DFT results

vdW-DF2 run on WMoIrCu (space group Pmm2, No. 25), +2% strain along the [010] axis, no transverse cell relaxation finished: DOS near EF (about ±0.2 eV) = 0.689 states/eV per atom, Fermi velocity averaged over the Fermi surface = 4.162 10⁵ m/s
DFT (PBEsol) run on Fe5SnAl4 (space group P4/mmm), on the lattice of Fe5GaAl4 finished: DOS near EF (about ±0.2 eV) = 0.964 states/eV per atom, spin polarization around the Fermi energy = -58.15 %, largest on-site spin moment = 0.731 Bohr magnetons, mL (most magnetic element) = 0.030 Bohr magnetons
DFT (LDA) run on anti-CdI2-type Ti₂O (space group P3̄m1, No. 164) finished: DOS near EF (about ±0.2 eV) = 0.358 states/eV per atom, Fermi velocity averaged over the Fermi surface = 3.834 10⁵ m/s
BLYP run on Hf₃SiC (space group Cmcm, No. 63), (001) biaxial strain, ε = -2.4% finished: DOS near EF (about ±0.2 eV) = 0.555 states/eV per atom
DFT (PBEsol) run on Ta₃Co₅ (space group Cmmm, No. 65), 4 GPa finished: DOS near EF (about ±0.2 eV) = 0.909 states/eV per atom
LAK run on SrLa₂Ag₃Au₃ (space group P6̄2m, No. 189) finished: DOS near EF (about ±0.2 eV) = 0.656 states/eV per atom
DFT (LDA) run on CaFeSb₂ (space group P4/nmm, No. 129) finished: DOS near EF (about ±0.2 eV) = 0.739 states/eV per atom, largest on-site spin moment = 1.333 Bohr magnetons, MCA energy density (+ easy axis, − easy plane) = -0.510 MJ/m³, mL (most magnetic element) = 0.102 Bohr magnetons
optB88-vdW run on Ti₂TaSn (space group P4₂/mmc, No. 131), +2% equibiaxial strain in (001), other strain components zero finished: DOS near EF (about ±0.2 eV) = 1.717 states/eV per atom
rSCAN run on Ti₆IrPt (space group Pm3̄, No. 200) finished: DOS near EF (about ±0.2 eV) = 1.268 states/eV per atom
rev-vdW-DF2 run on RuI₃ (space group P6₃/mcm, No. 193), +1.5% [0001]/[11̄00] shear strain finished: DOS near EF (about ±0.2 eV) = 0.958 states/eV per atom, strain energy per atom = 0.116 meV atom⁻¹, shear stress = 0.080 GPa
BEEF-vdW run on Au4TeSe5 (space group I4/m) finished: DOS near EF (about ±0.2 eV) = 0.453 states/eV per atom
DFT (r2SCAN) run on Sr₂Zn₃Al (space group P6̄m2, No. 187), (112̄0) biaxial strain, ε = -1% finished: DOS near EF (about ±0.2 eV) = 0.605 states/eV per atom
hybrid DFT (HSE06) run on CaIrPb₂ (space group Cmcm, No. 63), (001) biaxial strain, ε = -2% finished: DOS near EF (about ±0.2 eV) = 0.375 states/eV per atom, strain energy per atom = 5.602 meV atom⁻¹, mean biaxial stress (tension positive) = -1.928 GPa
vdW-DF2 run on Ag₂O (space group R3̄m, No. 166), (0001) biaxial strain, ε = +2.4% finished: DOS near EF (about ±0.2 eV) = 0.731 states/eV per atom, strain energy per atom = 1.815 meV atom⁻¹, mean biaxial stress (tension positive) = 0.968 GPa
SOGGA run on Ni₃Cu₂Zn₃ (space group Immm, No. 71), (001) biaxial strain, ε = +3% finished: DOS near EF (about ±0.2 eV) = 0.415 states/eV per atom
hybrid DFT (HSE06) run on BaMg₂Au₂ (space group I4/mmm, No. 139) finished: DOS near EF (about ±0.2 eV) = 0.374 states/eV per atom
DFT (r2SCAN) run on ordered Hg₀.₅Mg₀.₅S₀.₂₅Te₀.₇₅ (space group Pmmm, No. 47) finished: DOS near EF (about ±0.2 eV) = 0.238 states/eV per atom
hybrid DFT (HSE06) run on B4NP2Sb (space group P3m1) finished: DOS near EF (about ±0.2 eV) = 0.052 states/eV per atom
rVV10 run on CoRu2Sb (space group Fm-3m), +3% biaxial strain in the (111) plane finished: DOS near EF (about ±0.2 eV) = 1.067 states/eV per atom, Fermi velocity averaged over the Fermi surface = 2.097 10⁵ m/s, spin polarization around the Fermi energy = -26.07 %, largest on-site spin moment = 1.836 Bohr magnetons, E_MAE (easy axis > 0) = -0.067 meV atom⁻¹, MCA energy density (+ easy axis, − easy plane) = -0.681 MJ/m³
vdW-DF-cx run on SrNiPb2 (space group Cmcm), at 4.5 GPa finished: DOS near EF (about ±0.2 eV) = 0.560 states/eV per atom
DFT (PBEsol) run on RuNiAl₂ (space group P4/mmm, No. 123) finished: DOS near EF (about ±0.2 eV) = 0.351 states/eV per atom, Fermi velocity averaged over the Fermi surface = 5.283 10⁵ m/s, Hill shear modulus = 108.8 GPa, modulus of elasticity (Hill average) = 274.5 GPa, elastic stiffness c11 = 303.6 GPa, elastic stiffness c12 = 140.4 GPa
rev-vdW-DF2 run on Mg₂ScTiIr₂Zn₂ (space group P4̄m2, No. 115) finished: DOS near EF (about ±0.2 eV) = 0.655 states/eV per atom
DFT (r2SCAN) run on Ta₅Al (space group C2/m, No. 12), 6 GPa finished: DOS near EF (about ±0.2 eV) = 0.714 states/eV per atom
DFT (LDA) run on Pb3HgSe4 (space group P4/mmm) finished: DOS near EF (about ±0.2 eV) = 0.200 states/eV per atom
DFT (r2SCAN) run on SrZrSb (space group I4/mmm, No. 139), (001) biaxial strain, ε = +1.2% finished: DOS near EF (about ±0.2 eV) = 0.930 states/eV per atom, strain energy per atom = 2.485 meV atom⁻¹, mean biaxial stress (tension positive) = 1.100 GPa
OFR2 run on ordered Ba₀.₅Ca₀.₅N₂ (space group C2, No. 5) finished: DOS near EF (about ±0.2 eV) = 0.459 states/eV per atom
r2SCAN+rVV10 run on PbGe₃Se₆ (space group Pm, No. 6), +4.5% [100]/[010] shear strain finished: DOS near EF (about ±0.2 eV) = 0.310 states/eV per atom, shear stress = 1.057 GPa
DFT (PBEsol) run on ordered NiS₀.₅Se₀.₅ (space group P4̄m2, No. 115) finished: DOS near EF (about ±0.2 eV) = 0.519 states/eV per atom, Fermi velocity averaged over the Fermi surface = 1.922 10⁵ m/s
optB86b-vdW run on CrCo₂ (space group Cmcm, No. 63), (001) biaxial strain, ε = -2% finished: DOS near EF (about ±0.2 eV) = 1.127 states/eV per atom
DFT (LDA) run on MnAu₃Ga (space group P2₁/m, No. 11), collinear AFM, moments changing sign from one (010) plane to the next finished: DOS near EF (about ±0.2 eV) = 0.354 states/eV per atom, largest on-site spin moment = 3.773 Bohr magnetons
DFT (PBEsol) run on IrCo₅ (space group P6̄2m, No. 189), +2.4% [11̄00]/[0001] shear strain finished: DOS near EF (about ±0.2 eV) = 1.223 states/eV per atom, spin polarization around the Fermi energy = -8.56 %, largest on-site spin moment = 1.653 Bohr magnetons, strain energy per atom = 2.289 meV atom⁻¹, shear stress = 2.741 GPa
optB86b-vdW run on InPd₆Te (space group P4/mmm, No. 123), -1% [110] uniaxial strain finished: DOS near EF (about ±0.2 eV) = 0.542 states/eV per atom